Ru(0001), with a quarter layer of O in hcp hollows (2×2), C atom (in C6H18N3Ti; bonded to 3 H and N; one of 6 alike) of the adsorbed product of the step Ti(NMe2)4 → Ti(NMe2)3* + NMe2*, coverage 0.99 per nm² | r²SCAN on r²SCAN+rVV10 geometries (remark: the product may have lower forms) | Bader charge on C in the ground state 0.42 e | range of initial-state C 1s core-level shifts among like atoms (max − min) 0.26 eV
α-quartz SiO2(0001) with 9.7 geminal silanols per nm², C atom (in CH2O; bonded to 2 H and O, and to O of the surface) of reacted HCHO (turned into CH3O2 (with OH from the slab, on Si)), coverage 0.70 per nm² | r²SCAN on r²SCAN+rVV10 geometries (remark: other products may be lower) | Bader charge on C in the ground state 1.08 e | final-state Bader charge of C, including the core-hole charge -0.03 e | Bader electrons gained by the adsorbate upon core-hole creation (overestimates the charge transfer) 0.69
Mo(110), with half a layer of O in threefold hollows (2×1), C atom (bonded to 3 H and Si; one of 2 alike) of intact adsorbed SiMe2(NMe2)2, coverage 0.89 per nm² | r²SCAN on r²SCAN+rVV10 geometries (remark: the hole is probably overscreened in this small cell) | final-state Bader charge of C, including the core-hole charge -1.37 e | Bader electrons gained by the adsorbate upon core-hole creation (overestimates the charge transfer) 0.35